According to DFT-r2SCAN, an O atom (bonded to 1 In and 2 Zn; 3.06 Å from the defect) at an O vacancy holding two H (charge 0; as two H on metals; the missing O was bonded to 2 In and 1 Zn; nearest metals In at 2.1 Å, In at 2.5 Å, Zn at 2.5 Å, Zn at 2.6 Å and Zn at 3.7 Å) in amorphous InGaZnO4 of low density (4.75 g/cm³) (remark: not checked against measurements; a learned potential made the glass; with the core hole its sign may differ) has an O 1s binding energy shift without final-state effects, relative to the O average in the defect-free film of -0.38 eV and an initial-state O 1s core-level shift (CLS) from the same atom's binding energy in the pristine structure of 0.06 eV.